## C4H10Cl2N6O4Zn (P2_1/c)
r²SCAN+rVV10 results
quadrupole coupling size (Cl): 6.41 MHz
highest NQR line (Cl): 3.34 MHz

## AlMnRu2 (P4/mmm)
r²SCAN results
plasma frequency: 4.79 eV
rms Fermi velocity: 4.39 ×10⁵ m/s
resistivity times mean free path: 9.88 ×10⁻¹⁶ Ω m²
lowest plasma frequency: 4.57 eV
highest plasma frequency: 5.20 eV
resistivity times mean free path along best axis: 8.86 ×10⁻¹⁶ Ω m²

## MnN4H10S2O8 (P-1)
HSE results
computed least direct gap: 5.88 eV

## MgAg4Ga (P4/mmm)
r²SCAN results
wavelength (dip in reflectance): 630 nm
reflectance (dip in reflectance): 71 %

## AlBi3Ag3S8 (R-3m)
r²SCAN results
field gradient Vzz (Al): -0.15 ×10²¹ V/m²
field gradient's asymmetry (Al): 0.00
quadrupole coupling size (Al): 0.538 MHz
highest NQR line (Al): 0.161 MHz

## C18H10S2 (P2_1/c)
r²SCAN with spin–orbit coupling results
valence spin splitting: 0.00 meV
valence spin splitting coefficient α: 0.00 eV Å
conduction spin splitting: 0.00 meV
conduction spin splitting coefficient α: 0.00 eV Å

## RhNi14V (Amm2)
r²SCAN results
magnetisation: 0.57 T
spin polarisation at Fermi level: -67 %

## Zn6Au2Sr (P4/mmm)
r²SCAN results
states at the Fermi level per eV per atom of its element (Sr 4d): 0.46
states at the Fermi level per eV per atom of its element (Au 5d): 0.064
states at the Fermi level per eV per atom of its element (Zn 3d): 0.005

## CaNa2P2O7 (P-1)
r²SCAN with spin–orbit coupling results
valence spin splitting: 0.00 meV
valence spin splitting coefficient α: 0.00 eV Å
conduction spin splitting: 0.00 meV
conduction spin splitting coefficient α: 0.00 eV Å

## η-carbide Co2W4C
r²SCAN results
states at the Fermi level: 0.42 per eV per atom

## SrBa2As4 (Fdd2)
r²SCAN+rVV10 results
electron density of states mass: 0.53 m_e
effective density of conduction states at 300 K: 9.7e+18 per cm³
distance to the next conduction band: 0.00 eV
hole mass: 1.6 m_e
hole density of states mass: 2.1 m_e
effective density of valence states at 300 K: 7.9e+19 per cm³

## Th4GeAsS2 (P2/m)
r²SCAN+rVV10 results
permittivity at 633 nm (ε1): 0.09
permittivity at 633 nm (ε2): 7.2

## CsH5P2O8 (P2_1/c)
r²SCAN with spin–orbit coupling results
valence spin splitting: 0.00 meV
valence spin splitting coefficient α: 0.00 eV Å
conduction spin splitting: 0.00 meV
conduction spin splitting coefficient α: 0.00 eV Å

## CuMg2Si2 (C2/m)
r²SCAN results
permittivity at 633 nm (ε1): 9.2
permittivity at 633 nm (ε2): 19

## ZnK2GeO4 (Pca2_1)
r²SCAN with spin–orbit coupling results
r2SCAN gap with the coupling: 3.63 eV

## RhRu5Y6 (Immm)
r²SCAN results
nearest neighbours (Y–Ru): 2.92 Å
nearest neighbours (Y–Rh): 2.95 Å